Crystal, Symmetry, Theory, Result
RbAg2F4, C2/c, r2SCAN, per-atom electron population of the occupied Rb(4p) states 6.0; occupied Rb 4p band center relative to the valence band maximum -8.99 eV; per-atom electron population of the occupied Ag(4d) states 9.6; occupied Ag 4d band center relative to the valence band maximum -2.49 eV; per-atom electron population of the occupied F(2p) states 5.7; occupied F 2p band center relative to the valence band maximum -3.71 eV
AuSb2As, "Pmm2, No. 25", r2SCAN, per-atom electron population of the occupied As(4s) states 1.7; normalized first moment of the occupied As 4s projected density of states about EF -11.00 eV; per-atom electron population of the occupied As(4p) states 3.5; normalized first moment of the occupied As 4p projected density of states about EF -3.63 eV
C9H6N2O5, P-1, r²SCAN+rVV10, per-atom electron population of the occupied N(2p) states 3.6; occupied N 2p band center relative to the valence band maximum -5.75 eV
AgPdSn2F11, "C2/m, No. 12", r2SCAN, per-atom electron population of the occupied Sn(5p) states 0.6; occupied Sn 5p band center relative to the valence band maximum -6.40 eV; per-atom electron population of the occupied F(2p) states 5.6; occupied F 2p band center relative to the valence band maximum -4.69 eV
Sr3InAlSn2, "Imm2, No. 44", r2SCAN, per-atom electron population of the occupied Sn(5s) states 1.5; normalized first moment of the occupied Sn 5s projected density of states about EF -7.38 eV; per-atom electron population of the occupied Sn(5p) states 3.7; normalized first moment of the occupied Sn 5p projected density of states about EF -1.93 eV
Rh5CuAl4, "P4/mmm, No. 123", r2SCAN, per-atom electron population of the occupied Rh(4d) states 8.5; normalized first moment of the occupied Rh 4d projected density of states about EF -2.99 eV; per-atom electron population of the occupied Cu(3d) states 9.7; normalized first moment of the occupied Cu 3d projected density of states about EF -2.21 eV; per-atom electron population of the occupied Al(3p) states 2.0; normalized first moment of the occupied Al 3p projected density of states about EF -4.42 eV
ScGaGe, "Cmmm, No. 65", r2SCAN, per-atom electron population of the occupied Ge(4s) states 1.4; normalized first moment of the occupied Ge 4s projected density of states about EF -8.44 eV; per-atom electron population of the occupied Ge(4p) states 2.8; normalized first moment of the occupied Ge 4p projected density of states about EF -3.13 eV
La5Ir2Zn5, "C2/m, No. 12", r2SCAN, per-atom electron population of the occupied Zn(3d) states 9.9; normalized first moment of the occupied Zn 3d projected density of states about EF -7.36 eV
Mg3RhPt2In3, "P-62m, No. 189", r2SCAN, per-atom electron population of the occupied Rh(4d) states 8.6; normalized first moment of the occupied Rh 4d projected density of states about EF -2.34 eV; per-atom electron population of the occupied Pt(5d) states 9.3; normalized first moment of the occupied Pt 5d projected density of states about EF -3.09 eV; per-atom electron population of the occupied In(5s) states 1.3; normalized first moment of the occupied In 5s projected density of states about EF -5.99 eV
BaV8O21, "P-1, No. 2", r2SCAN, per-atom electron population of the occupied Ba(5p) states 5.9; occupied Ba 5p band center relative to the valence band maximum -10.37 eV; per-atom electron population of the occupied V(3d) states 2.9; occupied V 3d band center relative to the valence band maximum -3.43 eV; per-atom electron population of the occupied O(2p) states 4.7; occupied O 2p band center relative to the valence band maximum -2.53 eV
AgPdSe3, C2/m, r2SCAN, per-atom electron population of the occupied Ag(4d) states 9.8; normalized first moment of the occupied Ag 4d projected density of states about EF -4.03 eV; per-atom electron population of the occupied Pd(4d) states 8.9; normalized first moment of the occupied Pd 4d projected density of states about EF -3.62 eV; per-atom electron population of the occupied Se(4p) states 4.3; normalized first moment of the occupied Se 4p projected density of states about EF -3.74 eV
C32H16Cl2GeN8, "P-1, No. 2", r²SCAN+rVV10, per-atom electron population of the occupied Ge(4s) states 0.8; occupied Ge 4s band center relative to the valence band maximum -11.09 eV; per-atom electron population of the occupied Ge(4p) states 1.4; occupied Ge 4p band center relative to the valence band maximum -6.26 eV; per-atom electron population of the occupied C(2p) states 2.6; occupied C 2p band center relative to the valence band maximum -5.56 eV
MOF-76 (C9H3DyO6), -, r²SCAN+rVV10, per-atom electron population of the occupied O(2p) states 4.7; occupied O 2p band center relative to the valence band maximum -2.74 eV
La2NiSn2, C2/m, r2SCAN, per-atom electron population of the occupied La(5d) states 2.1; normalized first moment of the occupied La 5d projected density of states about EF -2.04 eV; per-atom electron population of the occupied La(4f) states 0.2; normalized first moment of the occupied La 4f projected density of states about EF -1.37 eV; per-atom electron population of the occupied Ni(3d) states 8.9; normalized first moment of the occupied Ni 3d projected density of states about EF -1.60 eV
C2HAgN4O2, "P21/c, No. 14", r²SCAN+rVV10, per-atom electron population of the occupied N(2p) states 3.1; occupied N 2p band center relative to the valence band maximum -5.53 eV; per-atom electron population of the occupied H(1s) states 0.7; occupied H 1s band center relative to the valence band maximum -7.12 eV
CsTe2F9, P-1, r²SCAN+rVV10, per-atom electron population of the occupied Cs(5p) states 6.0; occupied Cs 5p band center relative to the valence band maximum -4.84 eV; per-atom electron population of the occupied Te(5s) states 1.6; occupied Te 5s band center relative to the valence band maximum -7.46 eV; per-atom electron population of the occupied Te(5p) states 1.5; occupied Te 5p band center relative to the valence band maximum -4.52 eV
PbUF7, "P-1, No. 2", r²SCAN+rVV10, per-atom electron population of the occupied Pb(6s) states 1.9; occupied Pb 6s band center relative to the valence band maximum -5.50 eV; per-atom electron population of the occupied Pb(6p) states 0.6; occupied Pb 6p band center relative to the valence band maximum -4.38 eV; per-atom electron population of the occupied U(6d) states 1.3; occupied U 6d band center relative to the valence band maximum -5.35 eV
InNbS2, "P-6m2, No. 187", r2SCAN, per-atom electron population of the occupied In(5s) states 1.3; normalized first moment of the occupied In 5s projected density of states about EF -4.85 eV; per-atom electron population of the occupied In(5p) states 1.6; per-atom electron population of the occupied Nb(4d) states 4.2; per-atom electron population of the occupied S(3p) states 4.4; normalized first moment of the occupied S 3p projected density of states about EF -3.84 eV
BaRh3Pb6, Cmcm, r2SCAN, per-atom electron population of the occupied Pb(6p) states 2.5; normalized first moment of the occupied Pb 6p projected density of states about EF -2.78 eV
Sc2Rh3Au3, "Pmmm, No. 47", r2SCAN, per-atom electron population of the occupied Sc(3d) states 1.8; normalized first moment of the occupied Sc 3d projected density of states about EF -2.58 eV; per-atom electron population of the occupied Rh(4d) states 8.5; normalized first moment of the occupied Rh 4d projected density of states about EF -1.92 eV; per-atom electron population of the occupied Au(5d) states 9.6; normalized first moment of the occupied Au 5d projected density of states about EF -4.80 eV
C12H18N4Se2, "C2/c, No. 15", r²SCAN+rVV10, per-atom electron population of the occupied C(2p) states 2.8; occupied C 2p band center relative to the valence band maximum -6.30 eV; per-atom electron population of the occupied H(1s) states 0.7; occupied H 1s band center relative to the valence band maximum -6.64 eV; per-atom electron population of the occupied N(2p) states 3.0; occupied N 2p band center relative to the valence band maximum -6.85 eV
Pb4ScSb3O13, "R3m, No. 160", r2SCAN, per-atom electron population of the occupied Pb(6s) states 1.8; occupied Pb 6s band center relative to the valence band maximum -5.43 eV; per-atom electron population of the occupied Pb(6p) states 1.0; occupied Pb 6p band center relative to the valence band maximum -2.96 eV; per-atom electron population of the occupied Sc(3d) states 1.1; occupied Sc 3d band center relative to the valence band maximum -2.64 eV
Ca2NbMoO6, P21/c, r²SCAN+U, per-atom electron population of the occupied Nb(4d) states 2.6; occupied Nb 4d band center relative to the valence band maximum -5.26 eV; per-atom electron population of the occupied Mo(4d) states 4.1; occupied Mo 4d band center relative to the valence band maximum -3.02 eV; per-atom electron population of the occupied O(2p) states 5.1; occupied O 2p band center relative to the valence band maximum -3.81 eV
PrAlGe, I41md, r2SCAN, per-atom electron population of the occupied Ge(4p) states 3.0; normalized first moment of the occupied Ge 4p projected density of states about EF -3.38 eV
RbNaCd3O4, "Cm, No. 8", r2SCAN, per-atom electron population of the occupied Rb(4p) states 6.0; occupied Rb 4p band center relative to the valence band maximum -10.11 eV; per-atom electron population of the occupied Cd(4d) states 9.9; occupied Cd 4d band center relative to the valence band maximum -6.76 eV; per-atom electron population of the occupied O(2p) states 5.3; occupied O 2p band center relative to the valence band maximum -1.56 eV
LaVO2(IO3)4·H2O, "P21, No. 4", r2SCAN, per-atom electron population of the occupied La(5d) states 1.1; occupied La 5d band center relative to the valence band maximum -3.09 eV; per-atom electron population of the occupied La(4f) states 0.2; occupied La 4f band center relative to the valence band maximum -1.92 eV; per-atom electron population of the occupied V(3d) states 2.9; occupied V 3d band center relative to the valence band maximum -2.84 eV
Ba2CoUO6, Fm-3m, r²SCAN+U, per-atom electron population of the occupied Ba(5p) states 5.9; occupied Ba 5p band center relative to the valence band maximum -11.60 eV; per-atom electron population of the occupied Co(3d) states 7.1; occupied Co 3d band center relative to the valence band maximum -2.68 eV; per-atom electron population of the occupied U(6d) states 1.9; occupied U 6d band center relative to the valence band maximum -3.82 eV
Sc2IrGa, "P4/mmm, No. 123", r2SCAN, per-atom electron population of the occupied Ga(4p) states 2.5; normalized first moment of the occupied Ga 4p projected density of states about EF -2.72 eV
LaCuSi3, "Cmmm, No. 65", r2SCAN, per-atom electron population of the occupied Si(3p) states 2.8; normalized first moment of the occupied Si 3p projected density of states about EF -3.70 eV
PrNiGe, "Pnma, No. 62", r2SCAN, per-atom electron population of the occupied Pr(5d) states 2.3; normalized first moment of the occupied Pr 5d projected density of states about EF -2.33 eV; per-atom electron population of the occupied Ni(3d) states 8.8; normalized first moment of the occupied Ni 3d projected density of states about EF -1.62 eV; per-atom electron population of the occupied Ge(4s) states 1.4; normalized first moment of the occupied Ge 4s projected density of states about EF -8.55 eV
CsRbAg2I4, "I222, No. 23", r²SCAN+rVV10, per-atom electron population of the occupied Cs(5p) states 6.0; occupied Cs 5p band center relative to the valence band maximum -7.44 eV; per-atom electron population of the occupied Rb(4p) states 6.0; occupied Rb 4p band center relative to the valence band maximum -10.26 eV; per-atom electron population of the occupied Ag(4d) states 9.9; occupied Ag 4d band center relative to the valence band maximum -2.93 eV
Zn3Al12Ge, "P4/mmm, No. 123", r2SCAN, per-atom electron population of the occupied Zn(3d) states 9.9; normalized first moment of the occupied Zn 3d projected density of states about EF -7.96 eV; per-atom electron population of the occupied Al(3p) states 2.2; normalized first moment of the occupied Al 3p projected density of states about EF -4.63 eV; per-atom electron population of the occupied Ge(4s) states 1.5; normalized first moment of the occupied Ge 4s projected density of states about EF -7.74 eV